First-principles data

Task: estimate the r2SCAN+rVV10 with HSE06 band edges result for Ti3AlN(100) on top of MgAl2O4(100) (remark: this method failed a lab check: a barrier's change between two metals on one substrate).
Answer: φBn 2.70 eV and φBp 4.57 eV